Within TASK, O_i point defect near the interface of a-SiO2 on a-InGaZnO4 (5.7 Å inside amorphous InGaZnO4 from interface 1, coordinated by 1 In, 1 O and 1 Zn in the +2 charge state and by 2 Ga, 1 In and 1 Zn in the -2 state) (remark: one site in one model; a metastable level in HSE06; the glass itself may hold the carrier; includes a wider rearrangement of the stack; the defect moves or rebonds away from this site; not converged with the cell's size; its depth differs with its charge; the same calculation in HSE06 missed its lab check) is found to have a -1/-2 trap level above the valence band edge of amorphous InGaZnO4 of 0.74 eV.